r2SCAN+rVV10 run on PaPmBa2S6 (P21/c, no. 14) finished: Ba 5p orbital occupancy per atom = 6.0, DOS-weighted average of E − E_VBM over occupied Ba 5p states = -11.69 eV, Pm 5d orbital occupancy per atom = 1.9, Pa 6d orbital occupancy per atom = 2.8, Pa 5f orbital occupancy per atom = 1.7, DOS-weighted average of E − E_VBM over occupied Pa 5f states = -0.91 eV
r2SCAN run on Ga6NiMg (R-3m, no. 166) finished: Ni 3d orbital occupancy per atom = 8.8, centre of gravity of the occupied Ni 3d states with respect to the Fermi energy = -2.74 eV, Ga 4s orbital occupancy per atom = 1.2, centre of gravity of the occupied Ga 4s states with respect to the Fermi energy = -6.13 eV, Ga 4p orbital occupancy per atom = 2.1, centre of gravity of the occupied Ga 4p states with respect to the Fermi energy = -3.85 eV
r2SCAN run on MnTa5 (P4/mmm, no. 123) finished: Ta 5d orbital occupancy per atom = 4.0, centre of gravity of the occupied Ta 5d states with respect to the Fermi energy = -1.97 eV, Mn 3d orbital occupancy per atom = 5.9, centre of gravity of the occupied Mn 3d states with respect to the Fermi energy = -1.60 eV
r2SCAN run on Pt5K (P6/mmm, no. 191) finished: K 3p orbital occupancy per atom = 6.0, centre of gravity of the occupied K 3p states with respect to the Fermi energy = -13.03 eV, Pt 5d orbital occupancy per atom = 8.9, centre of gravity of the occupied Pt 5d states with respect to the Fermi energy = -2.90 eV
r2SCAN run on Cr5W4V (P4/mmm, no. 123) finished: V 3d orbital occupancy per atom = 3.8, centre of gravity of the occupied V 3d states with respect to the Fermi energy = -1.64 eV, W 5d orbital occupancy per atom = 4.9, centre of gravity of the occupied W 5d states with respect to the Fermi energy = -2.99 eV, Cr 3d orbital occupancy per atom = 5.2, centre of gravity of the occupied Cr 3d states with respect to the Fermi energy = -2.09 eV
r2SCAN run on Fe8Ti3Sc (R3m, no. 160) finished: Sc 3d orbital occupancy per atom = 2.0, centre of gravity of the occupied Sc 3d states with respect to the Fermi energy = -2.07 eV, Ti 3d orbital occupancy per atom = 2.9, centre of gravity of the occupied Ti 3d states with respect to the Fermi energy = -2.01 eV, Fe 3d orbital occupancy per atom = 6.8, centre of gravity of the occupied Fe 3d states with respect to the Fermi energy = -2.62 eV
r2SCAN run on Ca2ZrPt3Si4 (P-4m2) finished: Zr 4d orbital occupancy per atom = 3.2, centre of gravity of the occupied Zr 4d states with respect to the Fermi energy = -2.21 eV, Pt 5d orbital occupancy per atom = 9.0, centre of gravity of the occupied Pt 5d states with respect to the Fermi energy = -4.21 eV, Si 3p orbital occupancy per atom = 3.1, centre of gravity of the occupied Si 3p states with respect to the Fermi energy = -3.33 eV
r2SCAN+rVV10 run on C12H19O4P (P21, no. 4) finished: C 2p orbital occupancy per atom = 3.0, DOS-weighted average of E − E_VBM over occupied C 2p states = -4.01 eV, H 1s orbital occupancy per atom = 0.7, DOS-weighted average of E − E_VBM over occupied H 1s states = -4.98 eV, P 3p orbital occupancy per atom = 1.1, DOS-weighted average of E − E_VBM over occupied P 3p states = -7.11 eV
r2SCAN run on AgTeO2(NO3) (Pbcn) finished: Te 5p orbital occupancy per atom = 1.9, DOS-weighted average of E − E_VBM over occupied Te 5p states = -4.95 eV, O 2p orbital occupancy per atom = 4.7, DOS-weighted average of E − E_VBM over occupied O 2p states = -3.77 eV
r2SCAN run on PbPdYb (P-62m, no. 189) finished: Pb 6s orbital occupancy per atom = 1.4, centre of gravity of the occupied Pb 6s states with respect to the Fermi energy = -9.02 eV, Pb 6p orbital occupancy per atom = 2.6, centre of gravity of the occupied Pb 6p states with respect to the Fermi energy = -2.61 eV
r2SCAN+rVV10 run on Zn5Te4Se (P3m1) finished: Se 4p orbital occupancy per atom = 5.1, DOS-weighted average of E − E_VBM over occupied Se 4p states = -3.10 eV
r2SCAN+rVV10 run on Bi2Zn2Sr (I4/mmm, no. 139) finished: Zn 3d orbital occupancy per atom = 10, centre of gravity of the occupied Zn 3d states with respect to the Fermi energy = -7.67 eV, Bi 6s orbital occupancy per atom = 1.9, centre of gravity of the occupied Bi 6s states with respect to the Fermi energy = -11.20 eV, Bi 6p orbital occupancy per atom = 4.1, centre of gravity of the occupied Bi 6p states with respect to the Fermi energy = -2.94 eV
r2SCAN run on PdIrY2Si4 (Amm2, no. 38) finished: Si 3p orbital occupancy per atom = 2.9, centre of gravity of the occupied Si 3p states with respect to the Fermi energy = -3.82 eV
r2SCAN run on CdK5F8 (I-4, no. 82) finished: K 3p orbital occupancy per atom = 6.0, centre of gravity of the occupied K 3p states with respect to the Fermi energy = -9.92 eV, Cd 4d orbital occupancy per atom = 10, centre of gravity of the occupied Cd 4d states with respect to the Fermi energy = -4.79 eV, F 2p orbital occupancy per atom = 5.7, centre of gravity of the occupied F 2p states with respect to the Fermi energy = -1.10 eV
r2SCAN+rVV10 run on TiCr2O8 (C2/c, no. 15) finished: Cr 3d orbital occupancy per atom = 3.8, DOS-weighted average of E − E_VBM over occupied Cr 3d states = -3.52 eV, Ti 3d orbital occupancy per atom = 2.0, DOS-weighted average of E − E_VBM over occupied Ti 3d states = -2.85 eV, O 2p orbital occupancy per atom = 4.6, DOS-weighted average of E − E_VBM over occupied O 2p states = -2.03 eV
r2SCAN run on Pd3ZnRb2F12 (C2/m, no. 12) finished: Rb 4p orbital occupancy per atom = 6.0, centre of gravity of the occupied Rb 4p states with respect to the Fermi energy = -10.00 eV, Zn 3d orbital occupancy per atom = 9.9, centre of gravity of the occupied Zn 3d states with respect to the Fermi energy = -4.71 eV, Pd 4d orbital occupancy per atom = 8.0, centre of gravity of the occupied Pd 4d states with respect to the Fermi energy = -3.01 eV
r2SCAN+rVV10 run on Ba4PSe2Br (P2/m, no. 10) finished: Br 4p orbital occupancy per atom = 5.8, DOS-weighted average of E − E_VBM over occupied Br 4p states = -4.98 eV
r2SCAN run on Ga4Pt3Ca2Si (P-4m2, no. 115) finished: Pt 5d orbital occupancy per atom = 9.1, centre of gravity of the occupied Pt 5d states with respect to the Fermi energy = -3.68 eV, Ga 4s orbital occupancy per atom = 1.2, centre of gravity of the occupied Ga 4s states with respect to the Fermi energy = -6.92 eV, Ga 4p orbital occupancy per atom = 2.3, centre of gravity of the occupied Ga 4p states with respect to the Fermi energy = -3.69 eV
r2SCAN+rVV10 run on Ba4NTe2 (I4/mmm, no. 139) finished: Ba 5p orbital occupancy per atom = 6.0, centre of gravity of the occupied Ba 5p states with respect to the Fermi energy = -14.87 eV, N 2p orbital occupancy per atom = 4.8, centre of gravity of the occupied N 2p states with respect to the Fermi energy = -2.34 eV, Te 5s orbital occupancy per atom = 1.9, centre of gravity of the occupied Te 5s states with respect to the Fermi energy = -12.19 eV
r2SCAN run on Pd2LaSbAs (P4/nmm, no. 129) finished: As 4p orbital occupancy per atom = 3.5, centre of gravity of the occupied As 4p states with respect to the Fermi energy = -3.84 eV
r2SCAN+rVV10 run on C17H15N7O (P-1, no. 2) finished: C 2p orbital occupancy per atom = 2.7, DOS-weighted average of E − E_VBM over occupied C 2p states = -5.00 eV, H 1s orbital occupancy per atom = 0.7, DOS-weighted average of E − E_VBM over occupied H 1s states = -6.09 eV, O 2p orbital occupancy per atom = 4.7, DOS-weighted average of E − E_VBM over occupied O 2p states = -3.04 eV
r2SCAN run on WRhIr (P21/m) finished: W 5d orbital occupancy per atom = 4.9, centre of gravity of the occupied W 5d states with respect to the Fermi energy = -3.10 eV, Rh 4d orbital occupancy per atom = 8.2, centre of gravity of the occupied Rh 4d states with respect to the Fermi energy = -3.30 eV, Ir 5d orbital occupancy per atom = 7.8, centre of gravity of the occupied Ir 5d states with respect to the Fermi energy = -3.76 eV
r2SCAN+rVV10 run on Ta2CrSe6 (C2/m, no. 12) finished: Cr 3d orbital occupancy per atom = 4.8, centre of gravity of the occupied Cr 3d states with respect to the Fermi energy = -2.78 eV, Ta 5d orbital occupancy per atom = 3.7, Se 4p orbital occupancy per atom = 4.4, centre of gravity of the occupied Se 4p states with respect to the Fermi energy = -3.59 eV
r2SCAN run on Zn3RhLa2Ge4 (P-4m2, no. 115) finished: Zn 3d orbital occupancy per atom = 9.9, centre of gravity of the occupied Zn 3d states with respect to the Fermi energy = -7.92 eV, Ge 4s orbital occupancy per atom = 1.5, centre of gravity of the occupied Ge 4s states with respect to the Fermi energy = -8.83 eV, Ge 4p orbital occupancy per atom = 3.2, centre of gravity of the occupied Ge 4p states with respect to the Fermi energy = -3.24 eV